DFT results

Crystal & Space group & System & Theory & Volume [Å³/atom] \\
\hline
Rb2Al2BiAsH2 & Pm & -1.6% uniaxial strain along [010] & DFT-PBEsol & 25.3 \\
V6Cu3Ag & #38 & under biaxial strain of +1% in the (100) plane & DFT-PBEsol & 13.1 \\
Ti3Te4 & C2/m & at 1.5 GPa & DFT-PBEsol & 22.5 \\
C3I3N3 & R-3c & at 3 GPa & DFT (LDA) & 17.8 \\
PbCaSn2O6 & P4/mmm & - & MACE-MPA-0 (machine-learned potential) & 13.7 \\
Lu6TeO12 & #148 & - & DFT-PBEsol & 12.8 \\
ordered WS1.5Se0.5 & #160 & under biaxial strain of -3.6% in the (0001) plane & rVV10 & 18.3 \\
Pb2ZnHgTe4 & #10 & under 3 GPa & PET-OMAD-S (machine-learned potential) & 27.3 \\
TlGaF6 & #148 & - & SevenNet-0 (machine-learned potential) & 14.7 \\
PdCu4Ni2 & #2 & - & DFT-HSE06 & 12.0 \\
CeCu3B2 & #191 & - & PET-OMat-S (machine-learned potential) & 12.4 \\
cubic Ba2BiTaO6 & Fm-3m & at 5 GPa & DFT-HSE06 & 15.3 \\
InGeSb & #186 & - & DFT-PBEsol & 25.6 \\
Pd8Ag & #139 & under biaxial strain of +3.6% in the (001) plane & EAM (force field) & 15.2 \\
In3Ag2Co2Sb3 & #156 & under 4 GPa & HSE12s & 20.3 \\
CaNiSn & #129 & ε_[001] = -1%, uniaxial & DFT-PBEsol & 21.7 \\